Simulation summary

formula & symmetry & case & theory & remark & result \\
\hline
wurtzite Al0.83Sc0.17N with In on 8.33% of the cation sites & - & stress-free, one quasi-random Al36Sc8In4N48 cell & HSE06 on r2SCAN+rVV10 geometries & this method missed its lab check & calculated band gap (counting any defect levels) 4.50 eV \\
NbOI$_2$ monolayer (NbOI$_2$ structure type) & - & +2% equibiaxial strain, relaxation seeded with a polar structure & PBEsol with spin-orbit coupling & not checked against measurements & calculated band gap 0.81 eV \\
180° domain wall on (100) in polar orthorhombic (Pca21) HfO$_2$ & - & no reversal of the tetragonal pattern, no shift of the polar layers, a strained +3% and b strained 0% in the plane normal to the polar axis & r2SCAN+rVV10 & not checked against measurements & calculated band gap (of a single domain, on the supercell's k-mesh) 4.98 eV; calculated band gap (with the walls, on the supercell's k-mesh) 4.96 eV; valence band edge relative to a single domain's 0.03 eV; conduction band edge relative to a single domain's 0.01 eV \\
P21/c-phase Hf$_{0.5}$Zr$_{0.5}$O$_2$ with 3.12% of the cation sites taken by La and 1.56% of the anion sites taken by F & - & zero pressure, one Zr$_{16}$Hf$_{15}$LaO$_{63}$F SQS & DFT-r2SCAN & not checked against measurements & calculated band gap (counting any defect levels) 4.32 eV \\
GaN:Lu (16.7 cat%), layered hexagonal structure with the layers fixed flat & - & zero pressure, one Ga$_{40}$Lu$_8$N$_{48}$ SQS & DFT-r2SCAN & the same calculation in HSE06 missed its lab check & calculated band gap (counting any defect levels) 1.58 eV \\
C-substituted Pca2₁ ZrO$_2$, 6.25% of cation sites & - & zero pressure, one Zr$_{30}$C$_2$O$_{64}$ SQS & DFT (LDA) & not checked against measurements & calculated band gap (counting any defect levels) 3.58 eV \\
rutile TiO$_2$ & - & (110) film strained 50% of the way to the lattice of RhO2, space group Ima2 & DD-PBE0 on r2SCAN+rVV10 geometries & not checked against measurements & calculated band gap 2.96 eV \\
ZrO$_2$:(Sc,Nb) in the polar Pca2₁ phase, on 6.25% and 6.25% of cation sites respectively & - & zero pressure, one Zr$_{28}$Sc$_2$Nb$_2$O$_{64}$ SQS & DFT-PBEsol & not checked against measurements & calculated band gap (counting any defect levels) 3.18 eV \\
AbA/CaC/AbA/BcB-stacked 4-layer WS$_2$ & - & stacking written from the bottom layer up, anion sites capitalized & optB86b-vdW & not checked against measurements & calculated band gap 1.15 eV \\
tetragonal (P42/nmc) HfO2 with C on 3.12% of the cation sites & - & stress-free, one quasi-random Hf31CO64 cell & DFT-PBEsol & not checked against measurements; the tetragonal cell is distorted, and is tetragonal only on average & calculated band gap (counting any defect levels) 4.33 eV \\
YAlO3 & Pnma & - & DD-PBE0 on r2SCAN+rVV10 geometries & - & calculated band gap 8.03 eV \\
rutile-type TiO$_2$ with 2 substitutional Al on the Ti sublattice and 1 vacancy on the O sublattice per 8-formula-unit cell & - & lowest-energy configuration found, (001) film under +1% biaxial strain, space group Cm & HSE06 on r2SCAN+rVV10 geometries & not checked against measurements & calculated band gap 3.79 eV \\
P42/nmc Hf$_{0.5}$Zr$_{0.5}$O$_2$ containing 3.12% uncompensated V_O per O site & - & zero pressure, one Hf$_{16}$Zr$_{16}$O$_{62}$ SQS & r2SCAN+rVV10 & not checked against measurements & calculated band gap (counting any defect levels) 1.32 eV \\
antipolar orthorhombic (Pbca) ZrO2 with Y on 6.25% of the cation sites and compensating vacancies on 1.56% of the O sites & - & clamped to the polar phase's (001) plane at -3% biaxial strain, in its own lowest orientation, one quasi-random Zr30Y2O63 cell & HSE06 on r2SCAN+rVV10 geometries & not checked against measurements & calculated band gap (counting any defect levels) 4.93 eV \\
Zn-doped Pbcn HfO$_2$ (9.38 cat.% Zn) with compensating O vacancies on 4.69% of O sites & - & zero pressure, one Hf$_{29}$Zn$_3$O$_{61}$ SQS & DFT-r2SCAN & not checked against measurements & calculated band gap (counting any defect levels) 3.92 eV \\
monoclinic (P21/c) HfO2 with Ti on 3.12% of the cation sites & - & stress-free, one quasi-random Hf31TiO64 cell & HSE06 on r2SCAN+rVV10 geometries & not checked against measurements & calculated band gap (counting any defect levels) 4.64 eV \\
w-GaN with 18.8% Zr and 6.25% compensating vacancies on the cation sublattice & - & zero pressure, one Ga$_{36}$Zr$_9$N$_{48}$ SQS & HSE06 on r2SCAN+rVV10 geometries & this method missed its lab check & calculated band gap (counting any defect levels) 2.73 eV \\
wurtzite-structure AlN with 16.7% of its cation sites occupied by In & - & zero stress, one Al$_{40}$In$_8$N$_{48}$ SQS supercell, coherent switching path through the planar layered-hexagonal structure & HSE06 on r2SCAN+rVV10 geometries & - & calculated band gap (at the transition state) 3.48 eV \\
dysprosium-doped tetragonal Hf$_{0.5}$Zr$_{0.5}$O$_2$ (space group P42/nmc) with Dy on 12.5% of its cation sites and compensating vacancies on 3.12% of its O sites & - & zero pressure, one Hf$_{14}$Zr$_{14}$Dy$_4$O$_{62}$ SQS & DFT-HSE06 & not checked against measurements; the tetragonal cell is distorted, and is tetragonal only on average; nearer to cubic than to tetragonal; 4f levels left out & calculated band gap (counting any defect levels) 5.64 eV \\
a (001) superlattice of rutile TiO2 and ZrO2 & - & 7 and 1 cation planes in turn, stress-free, space group Pmna & DFT (LDA) & not checked against measurements; one mode may be slightly unstable & calculated band gap 1.95 eV \\
cadmium-doped tetragonal HfO$_2$ (space group P42/nmc) with Cd on 3.12% of its cation sites and compensating vacancies on 1.56% of its O sites & - & zero pressure, one Hf$_{31}$CdO$_{63}$ SQS & r2SCAN+rVV10 & not checked against measurements & calculated band gap (counting any defect levels) 4.16 eV \\
wurtzite-structure Ga$_{0.75}$Sc$_{0.25}$N with 16.7% of its cation sites occupied by Al & - & zero stress, one Ga$_{28}$Sc$_{12}$Al$_8$N$_{48}$ SQS supercell, coherent switching path through the planar layered-hexagonal structure & HSE06 on r2SCAN+rVV10 geometries & - & calculated band gap (at the transition state) 3.02 eV \\
GaN in the zinc blende structure with zinc occupying 8.33% of the cation sites and oxygen 8.33% of the anion sites & - & zero pressure, one Ga$_{44}$Zn$_4$N$_{44}$O$_4$ SQS & DFT (LDA) & the same calculation in HSE06 missed its lab check & calculated band gap (counting any defect levels) 1.70 eV \\
monoclinic P21/c ZrO$_2$ doped with 3.12% C on the cation sites & - & zero pressure, one Zr$_{31}$CO$_{64}$ SQS & DFT-HSE06 & not checked against measurements & calculated band gap (counting any defect levels) 5.30 eV \\